DFT results

gas-phase CH3OH activation by RhCl(PF3)2 through oxidative addition to yield RhH(CH3O)Cl(PF3)2; r2SCAN-D4//ωB97X-D3(BJ) (remark: the same calculation in ωB97M-V missed its lab check on activation energies); enthalpy of the singlet transition state relative to the separated reactants at 298 K 35.1 kJ mol⁻¹
bare W(110), reaction Hf(NMe2)4 → C8H23HfN4* + H* (by C-H scission; Hf(NMe2)4 = tetrakis(dimethylamido)hafnium) at a full inhibitor layer of 1,3-diisopropylimidazol-2-ylidene (bound by IiPr → C9H15N2* + ½ H2; 1.3 per nm²), 1.48 nm² cell; r2SCAN+rVV10 (remark: not checked against measurements); transition-state level, with the zero of energy at the separated reactants -0.46 eV; activation barrier from the adsorbed state 0.65 eV; change in transition-state energy on inhibition, inhibited minus uninhibited, most favourable site on each surface 3.16 eV; reaction energy before product desorption, relative to the separated reactants -1.89 eV
gas-phase dissociation Si(OH)(OtBu)2⁻ → Si(OtBu)2 + OH⁻; ωB97M-V//ωB97X-D3(BJ) (remark: not checked against measurements); dissociation energy (T = 0 K) 3.01 eV
sp²-bonded amorphous BN, one HCl molecule, most stable site in a single supercell, center 3.07 Å from the nearest unperturbed host atom, shortest guest–host distance d(H–N) = 1.77 Å; r2SCAN on r2SCAN+rVV10 geometries (remark: not checked against measurements; the glass is a bond-switching model; for the intact gas, which may also react with the glass); E(host + dissolved gas) − E(host) − E(free gas) -0.27 eV
O-deficient, Al-doped monoclinic Hf$_{0.5}$Zr$_{0.5}$O$_2$ (P21/c), 6.25% of cation sites holding Al and 1.56% of O sites empty for charge neutrality, epitaxially strained to the (111) plane of the polar phase at +3% biaxial strain, in its own lowest-energy orientation, single Hf$_{15}$Zr$_{15}$Al$_2$O$_{63}$ SQS; r2SCAN+rVV10 (remark: not checked against measurements); shortest edge length of the pseudo-cubic unit cell 4.981 Å; b$_{pc}$ (a$_{pc}$ ≤ b$_{pc}$ ≤ c$_{pc}$) 5.136 Å; long-axis lattice parameter of the pseudocubic cell 5.296 Å
TiN(111), with a full layer of NH in the places of the next N versus amorphous SiO2 with 4.1 OH per nm², initial uptake of HfCl4 after the inhibitor (dimethylamino)trimethylsilane (100 Pa; a layer with a one-molecule gap in each cell wherever it stays), precursor supplied at 10 Pa; transition-state theory on r2SCAN+rVV10 (no better than guessing on published processes) (remark: this method missed its lab check on sticking probabilities; first steps on ideal surfaces, not a film's selectivity; one patch of a glass that a learned potential made; the slab has a lower form; this approach missed its lab check on selectivity; uptake on SiO2 may be too high); log10 of the uptake rate on NH-covered TiN over that on SiO2 (150 °C) 1.5; log10 of the uptake rate on NH-covered TiN over that on SiO2 (250 °C) 2
a-Al$_2$O$_3$ (7.2 OH/nm²), H2 adsorbed on a full inhibitor layer of (dimethylamino)trimethylsilane (bound by SiMe3(NMe2) + H* → SiC3H9* + C2H7N; 2.7 per nm²), 1.11 nm² supercell; r2SCAN+rVV10 (remark: one patch of a glass that a learned potential made; the slab has a lower form); change in the surface-normal dipole moment per cell on adsorption, positive if its positive end is on the vacuum side 0.01 e Å; ΔE$_{ZPE}$ of adsorption 0.04 eV; entropy of adsorption in the harmonic approximation at 250 °C and 1 bar -69 J/(mol K)
wurtzite GaN (space group P6$_3$mc, no. 186), Al interstitial defect, in the lowest-energy configuration along its migration path; HSE06 (remark: not checked against measurements); relaxation volume ΔV$_{rel}$ of the +3 charge state, Fermi energy at the valence band edge 12.2 Å3; relaxation volume ΔV$_{rel}$ of the +3 charge state, Fermi energy at the conduction band edge 30.5 Å3
intermediate in the aqueous cleavage of the Si-O bond of SiH(OH)2-OSiH3 (a cluster model of hydrogen silsesquioxane) by OH⁻, 3 further explicit waters, etchant at 1 mol/L, associative path; at this point: adduct; B3LYP-D4/C-PCM; distance between the central Si and the leaving O 1.778 Å
gas-phase ligand exchange Si(CH3)3(N(CH3)2) + BH3 → SiH(CH3)3 + BH2N(CH3)2; transition-state theory with Eckart tunneling on PW6B95-D3(BJ)//ωB97X-D3(BJ) (remark: not checked against measurements; overstated, as the saddle lies below the reactants); log10 of the high-pressure-limit rate constant (cm³ molecule⁻¹ s⁻¹) at 100 °C -9.5; log10 of the high-pressure-limit rate constant (cm³ molecule⁻¹ s⁻¹) at 200 °C -10.4; log10 of the high-pressure-limit rate constant (cm³ molecule⁻¹ s⁻¹) at 300 °C -11.1; log10 of the high-pressure-limit rate constant (cm³ molecule⁻¹ s⁻¹) at 400 °C -11.6
reaction Ru(EtCp)(dmpd)* → Ru(EtCp)* + dmpd* on Ru(0001) precovered with 7.5 O per nm², 1.59 nm² cell, dmpd: 2,4-dimethylpentadienyl; harmonic transition-state theory on optB88-vdW//rev-vdW-DF2 (remark: the same calculation in rev-vdW-DF2 missed its lab check on clean surfaces' barriers; the path may rise further; only an estimate, as no saddle converged; may be too fast, as any rise to the separated fragments isn't counted); log10(k$_f$/s⁻¹) at 200 °C -9.3; log10(k$_f$/s⁻¹) at 300 °C -5.2; log10(k$_f$/s⁻¹) at 400 °C -2.2; log10 of the reactive sticking probability at 300 °C, assuming no blocking by the layer -8.9
a Ga vacancy with added H near the interface of amorphous Al2O3 on amorphous InGaZnO4, 2.2 Å into the amorphous InGaZnO4 from interface 1; HSE06 (remark: one site in one model; the passivant doesn't stay bonded at the defect; its depth differs with its charge); net spin magnetic moment in charge state +1 1 μB; nearest-neighbor distance of the H atom, to O, charge state +1 0.961 Å; IAO partial charge on H (charge state +1) 0.39 e; largest atomic Hirshfeld spin population, on O, charge state +1 0.55 μB
O vacancy occupied by a single H atom in amorphous In-Ga-Zn-O (In:Ga:Zn = 1:3:2), Ga–H–Ga bridge in charge state 0, bonds of 1.64 and 1.97 Å, min. H···O separation 2.78 Å; r2SCAN (remark: a learned potential made the glass); Bader net charge on hydrogen -0.45 e
gas-phase ion-pair formation e⁻ + HfMe(OMe) → HfMe⁺ + OCH3⁻ + e⁻; r2SCAN-D4//ωB97X-D3(BJ) (remark: not checked against measurements); thermodynamic threshold (T = 0 K) 9.78 eV
electron-impact fragmentation of MoBr(CO) gas into the cation Mo(CO)⁺ and the atomic anion Br⁻; CCSD(T)//ωB97X-D3(BJ) (remark: not checked against measurements); thermodynamic threshold (T = 0 K) 7.26 eV
slab model of the orthorhombic Pca21 ZrO$_2$ (111) surface (free-standing, 5 cation layers), polarization along c, 2 OH⁻ adsorbed on the positive surface and 2 H⁺ on the negative surface per 46 Å² cell; PBEsol on r2SCAN+rVV10 geometries (remark: not checked against measurements; sensitive to the arrangement of H); vacuum level step across the film (positive-polarization side minus negative-polarization side) 0.02 eV
amorphous InGaZnO4 of low density (5.24 g/cm³), In atom (bonded to 5 O; 2.63 Å from the defect) at an O vacancy (charge +2; the missing O was bonded to 1 In and 2 Ga; nearest metals Ga at 1.9 Å, Ga at 2.0 Å, In at 2.6 Å, In at 3.0 Å and Zn at 3.5 Å); r2SCAN (remark: such values missed their lab check, which had only other elements; a learned potential made the glass); quadrupole coupling constant C_Q of ¹¹⁵In 156 MHz; electric field gradient asymmetry parameter 0.37
α-cristobalite SiO2(101) with 4.9 single silanols per nm², reaction O-H* + WF6 → O-WF5* + HF (first ligand exchange), 1.63 nm² cell; rev-vdW-DF2//r2SCAN+rVV10 (remark: not checked against measurements); energy of adsorption before reaction, with negative values for bound states -0.25 eV; energy of the separated products relative to the separated reactants -0.06 eV; energy of the separated products relative to the separated reactants, at the best site found -0.13 eV; E(adsorbed products) − E(separated reactants), before desorption -0.15 eV; product desorption energy 0.09 eV
adsorbate-free Ru(0001) against model SiOCH (methylated a-SiO$_2$, 2.8 Si-bound CH$_3$ and 1.4 OH per square nanometre), initial uptake of bis(2,4-dimethylpentadienyl)ruthenium after the inhibitor aniline (100 Pa; a full layer wherever it stays), precursor supplied at 10 Pa; transition-state theory on r2SCAN+rVV10 (no better than guessing on published processes) (remark: this method missed its lab check on sticking probabilities; first steps on ideal surfaces, not a film's selectivity; one patch of a glass that a learned potential made; the slab may have a lower form; this approach missed its lab check on selectivity; uptake on Ru(0001) may be too high; uptake on SiOCH is rough); log10 of the ratio of the uptake rate on Ru(0001) to that on SiOCH at 150 °C 7.3; log10 of the ratio of the uptake rate on Ru(0001) to that on SiOCH at 250 °C 5.4; log10 of the ratio of the uptake rate on Ru(0001) to that on SiOCH at 350 °C 4.2
an isolated pair of neutral Ag atoms, lowest electronic state found, relative to the separate atoms; scalar-relativistic PBE0 (remark: not checked against measurements); two-body interaction energy at 1.4 Å separation 44.27 eV; two-body interaction energy at 1.5 Å separation 28.34 eV; two-body interaction energy at 1.6 Å separation 17.72 eV; two-body interaction energy at 1.8 Å separation 6.125 eV; two-body interaction energy at 2 Å separation 1.220 eV; two-body interaction energy at 2.2 Å separation -0.750 eV
beta-Ga$_2$O$_3$, substitutional Al impurity at the Ga site next to an O self-interstitial, charge -1, spin 1/2, on the Ga site with 6 O at a mean 2.00 Å, about C1 symmetry, nucleus: Ga with 6 O at 1.93 to 2.15 Å, 2.54 Å from the atom with the most spin; HSE06 (remark: this charge is never the stable one); ⁶⁹Ga quadrupolar coupling constant C$_Q$ 20.5 MHz; asymmetry parameter η 0.66; ∫(ρ↑ − ρ↓) dV over the atom's Voronoi cell -0.005 electrons; N$_s$↑ − N$_s$↓ in the atom's PAW sphere -0.002 electrons; integrated p spin density inside the atomic PAW sphere -0.003 electrons; d-orbital spin population in the atom's PAW sphere -0.001 electrons
CH$_3$N(CH$_3$)CHCH(CH$_3$)O(ads) → CH$_3$N(CH$_2$)CHCH(CH$_3$)O(ads) + H(ads) on Si-terminated NiSi$_2$(111); harmonic transition-state theory on RPBE//rev-vdW-DF2 (remark: no saddle was found on the path); log10(k$_f$/s⁻¹) at 200 °C 4.4; log10(k$_f$/s⁻¹) at 300 °C 6.0; log10(k$_f$/s⁻¹) at 400 °C 7.1; lg(k$_{rev}$/s⁻¹) at 300 °C, site-normalised, unit coverages 4.8
amorphous oxide with a metal composition of In:Ga:Zn = 2:3:1, O atom (bonded to 2 In, 1 Ga and 1 Zn; 3.43 Å from the defect) at an O vacancy holding one H (charge -1; as H on metal; the missing O was bonded to 2 In and 1 Ga; nearest metals Ga at 1.8 Å, In at 2.2 Å, In at 2.2 Å, Ga at 3.4 Å and In at 3.5 Å); r2SCAN (remark: not checked against measurements; a learned potential made the glass; it may ionize in a larger cell; metals trap two of the electrons, and in HSE06 such forms are almost never as stable as charge +1; includes a lasting rearrangement of the glass; without the cell's charged background, about 0.2 eV higher per unit of positive charge; with the core hole its sign may differ); O 1s binding energy shift in the initial-state approximation, relative to the O mean in the pristine film -0.09 eV; O 1s binding energy shift without final-state effects, relative to the same atom in the absence of the defect 0.05 eV
half-OH, half-H terminated Si(100)-(2×1) surface (one of each per dimer, every OH on the same side of the row), etch step (*Si)2(*SiH)Si(OH) + HBr(g) → (*Si)2SiBr(OH) + *SiH2 (HBr breaking the Si-Si dimer bond), 1.18 nm² surface cell; r2SCAN+rVV10; Si-Br separation at the saddle point (bond formed in the reaction) 3.33 Å; Si-H separation at the saddle point (bond formed in the reaction) 1.75 Å; interatomic Br-H distance in the activated complex (bond cleaved by the reaction) 1.96 Å; r‡(Si-Si), bond cleaved in the reaction 2.84 Å; lower bound on ν‡, the imaginary frequency at the saddle point 528 cm^-1